Simulation summary

the reaction HfHN* → HfH* + N* on Hf/N-terminated HfN(100); RPBE//rev-vdW-DF2 (remark: this method puts whole depositions too far uphill; the program warned about an electronic state); ΔE_r (each adsorbed species calculated separately) 2.86 eV
Ga2O3 in the amorphous state, Ga atom (bonded to 4 O at 1.86 to 1.88 Å), melt-quench model no. 2, without defects; r²SCAN with semicore states (remark: such values missed their lab check; a learned potential made the glass); quadrupole interaction constant C_Q of the ⁷¹Ga nucleus 6.1 MHz
SiH3⁺ formation from gas-phase SiH3I (e⁻ + SiH3I → SiH3⁺ + I + 2e⁻); B2GP-PLYP-D3(BJ)//ωB97X-D3(BJ) (remark: not checked against measurements); thermodynamic energy threshold E_thr at 0 K 11.12 eV
isolated neutral O–P atom pair, lowest state found, E(AB) − E(A) − E(B); scalar-relativistic Hartree-Fock (remark: not checked against measurements); energy relative to the separated atoms at R = 0.35 Å 831.2 eV; energy relative to the separated atoms at R = 0.4 Å 589.0 eV; energy relative to the separated atoms at R = 0.45 Å 430.9 eV; energy relative to the separated atoms at R = 0.5 Å 324.9 eV; energy relative to the separated atoms at R = 0.6 Å 199.9 eV; energy relative to the separated atoms at R = 0.7 Å 125.5 eV
alpha-AlF3 [R-3c], O on F's site; DD-RSH-CAM; nearest-neighbour O–Al distance, charge state +1 2.05 Å; magnitude of the O displacement from its lattice site for defect charge +1 0.01 Å; nearest-neighbour O–Al distance, charge state 0 1.84 Å; magnitude of the O displacement from its lattice site for defect charge 0 0.08 Å; nearest-neighbour O–Al distance, charge state -1 1.67 Å; magnitude of the O displacement from its lattice site for defect charge -1 0.09 Å
IrO2⁻ formation from gaseous IrO2I by electron-induced ion-pair dissociation with loss of I⁺; CCSD(T)//ωB97X-D3(BJ) (remark: not checked against measurements; some of this molecule's thresholds have a large triples correction; includes a large, rough spin-orbit shift); thermodynamic energy threshold E_thr at 0 K 9.22 eV
CoCp2 adsorbed on fluorinated monoclinic HfO2(-111), with 18.3 F per nm², adsorbed without dissociation, 0.76/nm²; r²SCAN+rVV10 (remark: not checked against measurements; the surface is metastable, as it has a lower form; a bond of the surface opens); adsorption energy, defined as E(adsorbate/surface) − E(surface) − E(free adsorbate) -0.96 eV
CH3NC(CH3)NCH2/θ-CuAl2(001) (Al-terminated); detailed balance with unit sticking on optB88-vdW//rev-vdW-DF2 (remark: the same calculation in rev-vdW-DF2 missed its lab check on binding energies); log10 of the rate constant for desorption in s⁻¹ at 200 °C -17.9; log10 of the rate constant for desorption in s⁻¹ at 300 °C -11.5; log10 of the rate constant for desorption in s⁻¹ at 400 °C -7.0
interstitial H in a stack of monoclinic HfO2(010) sandwiched between Mo(110) electrodes, 1.2 Å from the outermost atomic plane of the electrode at interface 1, 9.4×10¹³ cm⁻²; r2SCAN (remark: one site in one model; only its sign was checked against measurements); electron barrier shift (positive for an increase in effective work function) 0.00 eV
polar orthorhombic (Pca21) Hf0.5Zr0.5O2 with Si on 6.25% of the cation sites, (111) film at -1% biaxial strain, one quasi-random Hf15Zr15Si2O64 cell, uniform polarization reversal through the tetragonal structure; r²SCAN+rVV10 (remark: the tetragonal structure is distorted); transition-state cell volume normalized per cation site 33.37 Å³; theoretical VBM–CBM gap (at the transition state) 4.43 eV
CH2NC + O → CHNC + OH reaction with all species adsorbed on Co(0001); rev-vdW-DF2 (remark: this method missed its lab check); E_act vs. separately adsorbed reactants 1.28 eV
the gas-phase reaction BHBr2 → BHBr + Br; PBE0-D3(BJ) (remark: not checked against measurements); molar enthalpy of reaction at 298 K 425.1 kJ mol⁻¹; ΔS at 298 K and 1 bar 135 J/(mol K)